Simulation summary

(100) BaPdAlSi₂ surface in I-4m2, slab thickness = 4.3 Å by HSE -> calculated band gap 0.00 eV
Rb$_4$Al$_3$InBi$_4$H$_4$ in #156 by PBEsol0 -> calculated band gap 1.46 eV
BaCuSb in #194, (11$\bar{2}$0) slab, 9.1-Å-thick slab by N12-SX -> calculated band gap 1.24 eV
Rb2NaRhCl6 in P-3m1, (10-10) surface, 6.0 Å film by HSE -> calculated band gap 3.66 eV
Ni$_2$CuTe$_6$ in #12 by rVV10 -> calculated band gap 0.00 eV
In$_2$GaAlAs$_4$ in #38 by HSE -> calculated band gap 0.97 eV
Ti$_2$GaC in #160, (11$\bar{2}$0) slab, 4.6-Å-thick slab by GGA-PBEsol -> calculated band gap 0.00 eV
Sn$_2$Ge$_5$C in #6 by r²SCAN -> calculated band gap 0.00 eV
RuRh$_4$Pt$_4$, film with its surfaces parallel to the (100) planes, about 8 Å thick, orientation given in the ordered crystal's axes, with palladium in place of the outermost platinum by HISS -> calculated band gap 0.00 eV
V4CrIr5 in P4/mmm by HSE -> calculated band gap 0.00 eV
LaY$_4$Au$_5$, film with its surfaces parallel to the (110) planes, thickness of about 10 Å, with substitution of the outermost Au by Cu by HSE -> calculated band gap 0.00 eV
Zr2SSe3 in Pmn21 by rVV10 -> calculated band gap 0.47 eV
InGa$_3$P$_3$As in #6 by r²SCAN -> calculated band gap 1.30 eV
Ti$_2$CuAl$_4$ in #160, (11$\bar{2}$0) slab, 7.0-Å-thick slab by HSE -> calculated band gap 0.00 eV
Au$_3$Ag$_2$In$_3$ in #193 by HSE -> calculated band gap 0.00 eV
NaSnF$_2$Br in #11, (0 1 0) slab, 8.1-Å-thick slab by MVS -> calculated band gap 3.82 eV
Ti$_2$Ni$_2$Ga in #127, (1 0 1) slab, 9.6-Å-thick slab by HSE -> calculated band gap 0.00 eV
Ir4Mg3Si in Fmmm by HSE12s -> calculated band gap 0.00 eV
WIr in #123 by r²SCAN+SOC -> calculated band gap 0.00 eV
Y$_2$GaSi$_2$ in #71, (1 0 0) slab, 4.0-Å-thick slab by HSE -> calculated band gap 0.00 eV
Ga$_4$BAs$_4$Sb in #160, (11$\bar{2}$0) slab, 5.9-Å-thick slab by HSE -> calculated band gap 0.75 eV
La$_2$GeS$_5$ in #55 by HSE -> calculated band gap 0.00 eV
Pd$_6$Ag$_5$Bi in #65, (0 1 0) slab, 12.5-Å-thick slab by r²SCAN -> calculated band gap 0.00 eV
Ti2GeO6 in P42/mnm, (001) surface, 13.2 Å film by HISS -> calculated band gap 3.84 eV